Computed values

Within MACE-MPA-0 (machine-learned potential), orthorhombic Mg2PbSnTe4 in Pmm2 is found to have a lowest zone-center optical phonon frequency (negative if imaginary) of -57.48 1/cm. Within r2SCAN, tetragonal TiWCu in P4/nmm is found to have a formation energy of -0.13 eV per atom.